Simulation summary

Calculations on an ordered monolayer of the carboxylic acid C13H26O2 (R-COOH → RCOO* + ½ H2, R = dodecyl) on pristine (111) facet of Ir (3.93 molecules per nm², 1 per cell) with BEEF-vdW on rev-vdW-DF2 geometries (remark: not checked against measurements; a thicker slab probably binds a little more strongly) yield a reaction energy per molecule relative to the uncoated surface and gas-phase molecules (negative = favorable) of -1.17 eV.
With optB88-vdW on rev-vdW-DF2 geometries, we obtain for an ordered monolayer of the thiol C12H10S (R-SH → RS* + ½ H2, R = biphenyl-4-yl) on bare (110) surface of NiAl (3.46 molecules per nm², 2 per cell) (remark: not checked against measurements) a reaction energy per molecule relative to the uncoated surface and gas-phase molecules (negative = favorable) of -1.92 eV.